First-principles data

Within r2SCAN, Pb2(PO4)I (P2_1/c, #14) is found to have a computed band gap of 3.28 eV.

EuAg7TiV7O8F32 (P1, #1) was studied in r2SCAN (remark: the magnetic order is undecided), where its magnetic moment equals 0.12 μB per atom.